Hf3B2Bi (P63/mmc), neutral B vacancy, 36-atom supercell, referenced to the pure elements | TM (remark: doubtful: it includes the strain energy of another functional's geometry) | defect formation energy: 1.58 eV
Zr4AuN3 (zirconium gold nitride) (P63/mmc), neutral N vacancy (site 2 of 2), 48-atom supercell, referenced to the pure elements | PET-OMat-S (machine-learned potential) | defect formation energy: 3.65 eV
intermetallic PtPd14Bi (Amm2), neutral Pd vacancy (site 5 of 7), 32-atom supercell, referenced to the pure elements | DFT (r2SCAN) | defect formation energy: 1.34 eV
CsCl-type CaPd (Pm-3m), neutral N at an interstitial site, supercell size: 32 atoms, chemical potential limit: Ca-rich | SG4 (remark: doubtful: it includes the strain energy of another functional's geometry) | defect formation energy: -0.17 eV
TiAu2Sn (P4/mmm), neutral Ti vacancy, 32-atom cell, from the pure elements | DFT (r2SCAN) | defect formation energy: 1.05 eV
CsAgAu2Se2 (cesium silver gold selenide) (C2/m), neutral Au-on-Cs antisite, 36-atom supercell, referenced to the pure elements | hybrid DFT (HSE06) (remark: doubtful: it includes the strain energy of another functional's geometry) | defect formation energy: 3.73 eV
Y3Ni7Ge4 (yttrium nickel germanide) (C2/m), neutral Ni-on-Ge antisite (6-fold site), 28-atom supercell, referenced to the pure elements | DFT (LDA) (remark: doubtful: it includes the strain energy of another functional's geometry) | defect formation energy: 1.45 eV
VIrO5 (vanadium iridium oxide) (C2/c), neutral O vacancy (site 2 of 3), 28-atom supercell, referenced to the pure elements | DFT-PBEsol | defect formation energy: 3.42 eV
Ga4AlP4As (I-4), neutral Li at an interstitial site, 30-atom supercell, referenced to the pure elements | DFT (LDA) (remark: doubtful: it includes the strain energy of another functional's geometry) | defect formation energy: 0.37 eV
SrPb2O2Cl2 (C2/m), neutral Sr-on-Pb antisite, 28-atom cell, from the pure elements | r²SCAN+rVV10 | defect formation energy: -3.79 eV
intermetallic PdAu3In3Sn3 (P3m1), neutral In vacancy (next to 1 Au, 3 Pd and 6 Sn), 30-atom supercell, referenced to the pure elements | r²SCAN+SOC (remark: doubtful: it includes the strain energy of another functional's geometry) | defect formation energy: 1.28 eV
Ba2Pt4NiGe3 (P-4m2), neutral Ge vacancy (4-fold site), 30-atom cell, from the pure elements | optB88-vdW (remark: doubtful: it includes the strain energy of another functional's geometry) | defect formation energy: 1.43 eV
MoReS3Se (Cm), neutral Mo-on-Re antisite (next to 6 S), 24-atom cell, from the pure elements | optB88-vdW (remark: doubtful: it includes the strain energy of another functional's geometry) | defect formation energy: -1.67 eV
Y4AsTe3 (Cmmm), neutral N at an interstitial site, 32-atom supercell, referenced to the pure elements | DFT-PBEsol | defect formation energy: -1.00 eV
HfTa2SnSe8 (hafnium tantalum tin selenide) (P2/m), neutral Ta vacancy, 36-atom supercell, referenced to the pure elements | rVV10 | defect formation energy: 3.76 eV
TlMnAlF6 (thallium manganese aluminum fluoride) (P312), neutral He at an interstitial site, 27-atom supercell, referenced to the pure elements | r²SCAN+rVV10 (remark: doubtful: it includes the strain energy of another functional's geometry) | defect formation energy: 0.01 eV
Ta4CoP (tantalum cobalt phosphide) (I422), neutral P vacancy, 24-atom supercell, referenced to the pure elements | DFT (r2SCAN) | defect formation energy: 5.74 eV
Be2ZnTe3 (Cc), neutral Zn-on-Be antisite (site 1 of 2), 36-atom cell, from the pure elements | DFT-PBEsol | defect formation energy: 0.01 eV
InGa5P3As3 (P3m1), neutral Ga vacancy (site 5 of 5), 36-atom supercell, referenced to the pure elements | DFT (LDA) (remark: doubtful: it includes the strain energy of another functional's geometry) | defect formation energy: 3.39 eV
intermetallic NbCuAl2 (P4/mmm), neutral N at an interstitial site, 32-atom supercell, referenced to the pure elements | DFT-PBEsol | defect formation energy: 0.01 eV
intermetallic Rh7Co (Fm-3m), neutral Co-on-Rh antisite (next to 2 Co and 10 Rh), supercell size: 32 atoms, chemical potential limit: Rh-rich | MACE-MPA-0 (machine-learned potential) (remark: not the ground state) | defect formation energy: -0.07 eV
Mg2VIn3S8 (magnesium vanadium indium sulfide) (R-3m), neutral Mg self-interstitial, 28-atom supercell, referenced to the pure elements | DFT-PBEsol | defect formation energy: -1.20 eV
BaCu2Si (R-3m), neutral Si vacancy, 32-atom cell, from the pure elements | PET-OMAD-S (machine-learned potential) | defect formation energy: 2.42 eV
Pt9Cu3B5 (platinum copper boride) (P-62m), neutral B-on-Pt antisite (3-fold site), 34-atom supercell, referenced to the pure elements | r²SCAN+SOC (remark: doubtful: it includes the strain energy of another functional's geometry) | defect formation energy: 2.66 eV
Al7P2As3Sb2 (R3m), neutral Al-on-As antisite (site 1 of 3), 56-atom cell, from the pure elements | DFT-PBEsol (remark: doubtful) | defect formation energy: 3.28 eV
TaNb6MoC4 (tantalum niobium molybdenum carbide) (P3m1), neutral Ta-on-Mo antisite, 48-atom supercell, referenced to the pure elements | DFT (r2SCAN) | defect formation energy: -0.75 eV
BeZn6S4Te3 (Cm), neutral Be self-interstitial, 28-atom supercell, referenced to the pure elements | DFT (r2SCAN) | defect formation energy: 2.73 eV
GaAl5As6 (gallium aluminum arsenide) (Pmm2), neutral Al vacancy (site 3 of 3), 24-atom supercell, referenced to the pure elements | TPSS (remark: doubtful: it includes the strain energy of another functional's geometry) | defect formation energy: 3.74 eV
Zr3Ta2Ti3Si8 (zirconium tantalum titanium silicide) (Pm), neutral Ti vacancy (site 2 of 3), 32-atom supercell, referenced to the pure elements | SevenNet-l3i5 (machine-learned potential) | defect formation energy: 3.12 eV
Hf3ZrC2N2 (R3m), neutral Hf vacancy (site 3 of 3), 32-atom supercell, referenced to the pure elements | r²SCAN+SOC | defect formation energy: 5.34 eV
LaRuCoB2 (lanthanum ruthenium cobalt boride) (I-4m2), neutral La vacancy, 25-atom supercell, referenced to the pure elements | BLYP (remark: doubtful: it includes the strain energy of another functional's geometry) | defect formation energy: 2.71 eV
Zr4VCN4 (P1), neutral Zr vacancy (site 1 of 4), 30-atom cell, from the pure elements | DFT (LDA) (remark: doubtful: it includes the strain energy of another functional's geometry) | defect formation energy: 4.30 eV